First-principles data

At the GAM level, In5P2AsSb2 (I-4m2) shows a Hill shear modulus of 24.77 GPa, a Hill-averaged Young's modulus of 61.67 GPa, a C11 of 77.18 GPa, a C12 of 15.65 GPa, a C13 of 28.58 GPa and a C33 of 62.67 GPa.
According to r2SCAN, CdSrO2 (R-3m) has a Hill shear modulus of 44.64 GPa, a Hill-averaged Young's modulus of 118.7 GPa, a C11 of 183.0 GPa, a C12 of 95.25 GPa and a C13 of 78.27 GPa.
According to EAM (force field), PtTa (P4/nmm) (remark: doubtful: it relaxed to a cell whose proportions differ from the given one's by over 8%) has a Hill shear modulus of 44.74 GPa, a Hill-averaged Young's modulus of 124.5 GPa, a relative total energy (P4/mmm phase taken as zero) of -106.8 meV atom⁻¹ and a Hill-averaged Poisson ratio of 0.392.
At the PET-OMAD-S (machine-learned potential) level, BiYO2S (P3m1) shows a Hill shear modulus of 50.03 GPa, a Hill-averaged Young's modulus of 130.5 GPa, a C11 of 166.9 GPa, a C12 of 86.03 GPa, a C13 of 81.55 GPa and a C33 of 169.0 GPa.
According to PET-MAD-S 1.6 (machine-learned potential), TiZr2Al (P4/mmm) has a Hill shear modulus of 30.73 GPa, a Hill-averaged Young's modulus of 83.03 GPa, a C11 of 140.1 GPa, a C12 of 48.81 GPa, a C13 of 87.08 GPa and a C33 of 110.5 GPa.
According to PBEsol, YSc2InN4 (Cmmm) has a Hill shear modulus of 119.0 GPa, a Hill-averaged Young's modulus of 295.7 GPa, a Hill-averaged Poisson ratio of 0.242, a longitudinal sound speed in the polycrystalline material of 7.712 km/s and a transverse acoustic velocity vT in polycrystalline form of 4.496 km/s.
At the PBEsol level, GaSr2O4 (I4/mmm) shows a Hill shear modulus of 41.91 GPa, a Hill-averaged Young's modulus of 112.0 GPa, a C11 of 186.4 GPa, a C12 of 50.44 GPa, a C13 of 89.23 GPa and a C33 of 211.6 GPa.
At the MACE-MPA-0 (machine-learned potential) level, InCuLa (P63/mmc) shows a Hill shear modulus of 26.75 GPa, a Hill-averaged Young's modulus of 67.97 GPa, a C11 of 107.0 GPa, a C12 of 48.44 GPa, a C13 of 32.46 GPa and a C33 of 48.70 GPa.
At the PBEsol level, Sr2AlNbO6 (strontium aluminum niobate) (Fm-3m) shows a Hill shear modulus of 112.6 GPa, a Hill-averaged Young's modulus of 279.6 GPa, a C11 of 318.4 GPa, a C12 of 111.5 GPa and a C44 of 119.2 GPa.
According to PET-OMat-S (machine-learned potential), Nb4ZnGeC2 (P-6m2) has a Hill shear modulus of 90.38 GPa, a Hill-averaged Young's modulus of 228.8 GPa, a C11 of 285.6 GPa, a C12 of 99.76 GPa, a C13 of 113.9 GPa and a C33 of 240.1 GPa.
At the SevenNet-l3i5 (machine-learned potential) level, CoAg3Zn4 (P4/mmm) shows a Hill shear modulus of 15.89 GPa, a Hill-averaged Young's modulus of 45.34 GPa, a C11 of 121.6 GPa, a C12 of 92.93 GPa, a C13 of 96.85 GPa and a C33 of 110.9 GPa.
According to PBEsol, AgCa3Sr (Pm-3m) has a Hill shear modulus of 10.85 GPa, a Hill-averaged Young's modulus of 27.93 GPa, a C11 of 43.30 GPa, a C12 of 11.11 GPa, a C44 of 8.29 GPa and an isotropically averaged Drude plasma energy of 2.986 eV.
According to PBEsol, In4PAsSb2 (P3m1) has a Hill shear modulus of 21.89 GPa, a Hill-averaged Young's modulus of 57.23 GPa, a C11 of 79.48 GPa, a C12 of 38.35 GPa, a C13 of 28.12 GPa and a C33 of 97.56 GPa.
At the PBEsol+D4+SOC level, Ga4PAsSb2 (Pmm2) shows a Hill shear modulus of 37.21 GPa, a Hill-averaged Young's modulus of 93.82 GPa, a Hill-averaged Poisson ratio of 0.261, an empirically estimated Vickers hardness of 5.619 GPa, a longitudinal sound speed in the polycrystalline material of 4.617 km/s and a transverse acoustic velocity vT in polycrystalline form of 2.627 km/s.
At the MACE-MPA-0 (machine-learned potential) level, Al2Ni2Ge (P-3m1) shows a Hill shear modulus of 74.66 GPa, a Hill-averaged Young's modulus of 190.5 GPa, a C11 of 225.1 GPa, a C12 of 97.63 GPa, a C13 of 85.54 GPa and a C33 of 290.6 GPa.
According to r2SCAN, Zn2LiNa3Ge2Se8 (P1) has a Hill shear modulus of 10.55 GPa, a Hill-averaged Young's modulus of 28.49 GPa, a highest Γ-point phonon frequency of the simulation cell of 324.3 cm^-1, a Hill-averaged Poisson ratio of 0.350, a longitudinal sound speed in the polycrystalline material of 3.444 km/s and a transverse acoustic velocity vT in polycrystalline form of 1.652 km/s.
According to PET-OMAD-S+D3(BJ) (machine-learned potential), BeCd4SeTe4 (R3m) has a Hill shear modulus of 15.14 GPa, a Hill-averaged Young's modulus of 41.17 GPa, a C11 of 69.13 GPa, a C12 of 36.17 GPa, a C13 of 35.86 GPa and a C33 of 89.18 GPa.
At the r2SCAN level, NiCo2Ru2 (P2/m) (remark: doubtful) shows a Hill shear modulus of 113.6 GPa, a Hill-averaged Young's modulus of 294.6 GPa, a highest Γ-point phonon frequency of the simulation cell of 279.5 cm^-1, an energy of mixing ΔE_mix (reference states: Ru2Co3 and Ru2Ni3, both in space group R-3m) of -5.737 meV atom⁻¹, a Hill-averaged Poisson ratio of 0.297 and a longitudinal sound speed in the polycrystalline material of 6.161 km/s.
At the SevenNet-l3i5 (machine-learned potential) level, Au2LaGeSi (I4mm) shows a Hill shear modulus of 22.58 GPa, a Hill-averaged Young's modulus of 62.71 GPa, a C11 of 129.1 GPa, a C12 of 62.10 GPa, a C13 of 85.32 GPa and a C33 of 123.3 GPa.
At the PET-OMAD-S (machine-learned potential) level, Bi2BaLi4 (R-3m) shows a Hill shear modulus of 20.00 GPa, a Hill-averaged Young's modulus of 48.19 GPa, a C11 of 61.42 GPa, a C12 of 12.61 GPa, a C13 of 9.98 GPa and a C33 of 56.87 GPa.
At the MACE-MPA-0 (machine-learned potential) level, Cr3Nb (Immm) shows a Hill shear modulus of 66.14 GPa, a Hill-averaged Young's modulus of 181.4 GPa, a Hill-averaged Poisson ratio of 0.371, a longitudinal sound speed in the polycrystalline material of 6.506 km/s, a transverse acoustic velocity vT in polycrystalline form of 2.946 km/s and a Debye temperature from elastic wave velocities of 414.7 K.
According to PBEsol, Zn3MgSTeSe2 (Pmm2) has a Hill shear modulus of 23.52 GPa, a Hill-averaged Young's modulus of 62.13 GPa, a highest Γ-point phonon frequency of the simulation cell of 305.8 cm^-1, an energy of mixing ΔE_mix (reference states: MgZn3SSe3 and MgZn3STe3, both in space group Pmm2) of 11.80 meV atom⁻¹, a Hill-averaged Poisson ratio of 0.321 and a longitudinal sound speed in the polycrystalline material of 4.348 km/s.
At the PBEsol level, Al2Sc2Y3N7 (R-3m) shows a Hill shear modulus of 116.9 GPa, a Hill-averaged Young's modulus of 292.6 GPa, a C11 of 352.7 GPa, a C12 of 130.6 GPa, a C13 of 97.26 GPa and a C33 of 409.1 GPa.
According to PBEsol, BiHgKF6 (P-6) has a Hill shear modulus of 20.82 GPa, a Hill-averaged Young's modulus of 57.05 GPa, a Hill-averaged Poisson ratio of 0.370, a longitudinal sound speed in the polycrystalline material of 3.694 km/s and a transverse acoustic velocity vT in polycrystalline form of 1.679 km/s.
According to PET-OMat-S (machine-learned potential), Hg2CdS3 (Imm2) has a Hill shear modulus of 17.31 GPa, a Hill-averaged Young's modulus of 46.57 GPa, a Hill-averaged Poisson ratio of 0.345, a longitudinal sound speed in the polycrystalline material of 3.402 km/s, a transverse acoustic velocity vT in polycrystalline form of 1.655 km/s and a Debye temperature from elastic wave velocities of 185.2 K.
At the PET-MAD-S 1.6 (machine-learned potential) level, AgIrMo5Ti (Pmm2) shows a Hill shear modulus of 77.36 GPa, a Hill-averaged Young's modulus of 204.4 GPa, a Hill-averaged Poisson ratio of 0.321, a longitudinal sound speed in the polycrystalline material of 5.159 km/s, a transverse acoustic velocity vT in polycrystalline form of 2.648 km/s and a Debye temperature from elastic wave velocities of 353.6 K.
According to MACE-MPA-0 (machine-learned potential), CdSn2Pb3Te6 (C2/m) has a Hill shear modulus of 18.47 GPa, a Hill-averaged Young's modulus of 47.71 GPa, a Hill-averaged Poisson ratio of 0.292, a longitudinal sound speed in the polycrystalline material of 2.953 km/s, a transverse acoustic velocity vT in polycrystalline form of 1.602 km/s and a Debye temperature from elastic wave velocities of 165.2 K.
According to SevenNet-0 (machine-learned potential), Pt2Zn2Ga (P-3m1) has a Hill shear modulus of 21.31 GPa, a Hill-averaged Young's modulus of 60.38 GPa, a C11 of 150.5 GPa, a C12 of 103.9 GPa, a C13 of 98.09 GPa and a C33 of 188.2 GPa.
According to PBEsol, GaCdSbSe (R3m) has a Hill shear modulus of 23.55 GPa, a Hill-averaged Young's modulus of 61.30 GPa, a C11 of 87.44 GPa, a C12 of 34.33 GPa, a C13 of 30.41 GPa and a C33 of 98.77 GPa.
At the PET-OMAD-S (machine-learned potential) level, GaCdCuS3 (Cm) shows a Hill shear modulus of 25.94 GPa, a Hill-averaged Young's modulus of 69.57 GPa, a Hill-averaged Poisson ratio of 0.341, a longitudinal sound speed in the polycrystalline material of 4.792 km/s, a transverse acoustic velocity vT in polycrystalline form of 2.354 km/s and a Debye temperature from elastic wave velocities of 288.9 K.
At the PBEsol level, SnZnPbMgTe4 (P2/m) shows a Hill shear modulus of 22.34 GPa, a Hill-averaged Young's modulus of 58.33 GPa, a Hill-averaged Poisson ratio of 0.306, a longitudinal sound speed in the polycrystalline material of 3.418 km/s, a transverse acoustic velocity vT in polycrystalline form of 1.808 km/s and a Debye temperature from elastic wave velocities of 197.8 K.
According to EAM (force field), Al8NiZr2 (P4/mmm) has a Hill shear modulus of 9.74 GPa, a Hill-averaged Young's modulus of 27.68 GPa, a C11 of 66.81 GPa, a C12 of 60.24 GPa, a C13 of 52.68 GPa and a C33 of 64.09 GPa.